Compound & Symmetry & Method & Result \\
\hline
Ca2GeN2 & P42/mbc & DFT-r2SCAN & density 3.85 g/cm³; energy above competing phases -40 meV/atom; cohesive energy 4.49 eV/atom; states at Fermi level 0.06 per eV per atom \\
hafnium ditelluride (HfTe$_{2}$) & P6$_{3}$mc & r2SCAN+D4 & density 7.50 g/cm³; energy above competing phases 5 meV/atom; states at Fermi level 0.10 per eV per atom \\